formula, space group, method, result
triclinic C14H14Br2O2Se, P-1, r²SCAN + SOC, spin-orbit-induced spin splitting in the valence band 0.00 meV; valence-band spin-splitting coefficient α 0.00 eV Å; conduction-band spin splitting 0.00 meV; coefficient α of the linear-in-k spin splitting in the conduction band 0.00 eV Å
monoclinic Ca2MnHfO6, P21/c, r²SCAN+U, electric field gradient V_zz at Ca -2.19 ×10²¹ V/m²; EFG asymmetry (Ca) 0.33; Ca quadrupolar coupling constant C_Q (absolute value) 2.16 MHz; highest-frequency Ca NQR line 0.459 MHz; electric field gradient V_zz at Mn -0.29 ×10²¹ V/m²; EFG asymmetry (Mn) 0.82